Calculated properties

crystal & space group & system & functional & result & expt. \\
\hline
plumbous fluoride & Fm-3m, #225 & (111) in-plane biaxial strain of +1.5% & GGA-PBE & theoretical band gap 4.41 eV & unstrained PbF2 (CaF2 type, Fm-3m): band gap 5.0 eV (approximate) \\
WTiV2Se8 & C2/m & - & GGA-PBE & avg. NN distance at the Se site (3 neighbors) 2.527 Å & - \\
Bi2O2Se & I4/mmm & - & PBE+D3(BJ) & theoretical band gap 0.50 eV & - \\
CdPd2 & Fd-3m, #227 & - & r²SCAN & volumetric mass density 10.47 g/cm³; mean nearest-neighbour distance 2.784 Å; lattice parameter a 7.446 Å; avg. NN distance at the Cd site (16 neighbors) 3.121 Å & - \\